First-principles data

BEEF-vdW run on Ru2RhPt (P4mm), (110) surface, 7.6 Å film finished: work function = 5.3 eV
r2SCAN+SOC run on MoPt5 (#189), (10-10) slab, 8.3 Å film finished: work function = 5.3 eV